| Formula | Symmetry | System | Functional | Remark | Result |
|---|---|---|---|---|---|
| (100)-oriented Co₂MoPt surface | No. 119 | 7.3 Å thin film | BLYP | - | magnetization M 0.52 Bohr magnetons per atom |
| rock-salt ScN | Fm-3m | Re substituting for Sc, 1 in 16 | DFT-PBEsol | - | DOS near E_F (about ±0.4 eV) 0.166 states/eV per atom; electron spin polarization in an energy window around E_F -0.19 %; net spin magnetic moment per cell 1.964 μ_B; maximum spin magnetic moment on a single atom 0.850 μ_B |
| In5Ga2AlN8 | P3m1 | neutral N vacancy (site 7 of 8), 48-atom cell, from the pure elements | SevenNet-0 (machine-learned potential) | - | ΔE_f 0.88 eV |
| BPt₂ | No. 194 | hafnium incorporated on the platinum sublattice, doped with 25% hafnium | WC | - | DOS near E_F (about ±0.4 eV) 0.612 states/eV per atom |
| Al₅CoTaTi₃ | No. 99 | neutral cobalt-on-titanium antisite defect (site 3 of 3), supercell of 40 atoms | DFT-PBEsol | doubtful | net spin magnetic moment per cell 2.52 μ_B |
| AlCu₃ | No. 156 | gallium incorporated on the aluminum sublattice (site 1 of 2), doped with 25% gallium | DFT-r2SCAN | doubtful: differences from other cells or methods may come from unequal k-meshes, smearings or other settings | unit-cell parameter a 2.640 Å; lattice parameter c 16.39 Å |
| AlSiCN | P3m1 | - | DFT-r2SCAN | - | elastic constant C44 127.9 GPa; Poisson's ratio (Voigt–Reuss–Hill average) 0.207; longitudinal wave speed c_L in a polycrystal 11.50 km/s; polycrystalline transverse sound velocity 6.989 km/s; Debye temperature from elastic wave velocities 1054 K |
| O1-nickel dioxide | - | silicon incorporated on the oxygen sublattice, 1 in every 18 substituted | r2SCAN50 | - | calculated largest gap near E_F 4.982 eV; calculated highest occupied to lowest unoccupied eigenvalue gap 4.982 eV |
| Rh₃Ti₅ | No. 229 | neutral rhodium-on-titanium antisite defect (next to 8 Ti), supercell of 32 atoms | DFT-r2SCAN | - | DOS near E_F (about ±0.4 eV) 0.972 states/eV per atom |
| Nb₃Pd₂ | No. 139 | neutral missing palladium atom, supercell of 25 atoms | DFT-r2SCAN | - | DOS near E_F (about ±0.4 eV) 0.765 states/eV per atom |
| rhombohedral perovskite CuLaO₃ | - | magnesium incorporated on the lanthanum sublattice, 1 in every 8 substituted | DFT-PBEsol | - | unit-cell parameter a 5.431 Å; lattice parameter c 13.07 Å; average distance from the dopant site to its 9 nearest neighbors 2.488 Å; volume change per atom -1.202 % |
| ordered Ba₀.₅Sr₀.₅O | No. 65 | - | evGW0@r2SCAN | - | calculated VBM–CBM gap 3.32 eV |
| (010)-oriented ordered In₀.₇₅Ga₀.₂₅P₀.₂₅As₀.₇₅ surface | No. 8 | 8.4 Å thin film | DFT-HSE06 | - | calculated smallest valence-to-conduction band gap at the same k-point 1.690 eV |
| CuNbSe₂ | No. 186 | neutral missing niobium atom, supercell of 32 atoms | rVV10 | - | DOS near E_F (about ±0.4 eV) 0.292 states/eV per atom |
| ordered GeS₁.₅Se₀.₅ | No. 8 | phosphorus incorporated on the sulfur sublattice (site 2 of 3), doped with 8.33% phosphorus | r2SCAN+rVV10 | - | calculated largest gap near E_F 1.126 eV; calculated highest occupied to lowest unoccupied eigenvalue gap 1.126 eV |
| Ba₃O₉Sc₂Zr | No. 164 | - | OFR2 | - | DOS near E_F (about ±0.4 eV) 0.811 states/eV per atom |
| Nb3Mn8In | P3m1 | W substituting for Nb (next to 1 In, 12 Mn and 3 Nb), 1 in 9 | SevenNet-l3i5 (machine-learned potential) | - | substitution energy E_sub 0.77 eV |
| MgPd₇Te₂ | No. 69 | iodine incorporated on the tellurium sublattice, 1 in every 6 substituted | DFT-r2SCAN | - | substitution energy E_sub 1.04 eV |
| CaYPd4Al2 | P-6m2 | La substituting for Y, 1 in 4 | AM05 | doubtful: it includes the strain energy of another functional's geometry | substitution energy E_sub 0.40 eV |
| HfIn₂MgO₆ | No. 146 | neutral missing magnesium atom, supercell of 40 atoms | optB86b-vdW | - | calculated largest gap near E_F 2.492 eV; calculated highest occupied to lowest unoccupied eigenvalue gap 0.143 eV |
| (010)-oriented ordered In₀.₅Ga₀.₅BAs₂ surface | No. 1 | 7.4 Å thin film | HISS | doubtful: it includes the strain energy of another functional's geometry | surface energy per unit area 0.63 J/m^2 |
| (112̄0)-oriented BrHOSr surface | No. 186 | 4.1 Å thin film | DFT-r2SCAN | - | electron affinity χ 1.60 eV |
| N₂NiY₂ | No. 139 | cobalt incorporated on the nickel sublattice, 1 in every 5 substituted | DFT-PBEsol | - | substitution energy E_sub 0.47 eV |
| ScAuAl | P-62c | Ag substituting for Au (next to 6 Al and 3 Sc), 1 in 12 | HSEsol | doubtful: the cells may differ in a second way, such as a distortion that only some of them made, so their differences needn't come from the stated change | DOS near E_F (about ±0.4 eV) 0.205 states/eV per atom |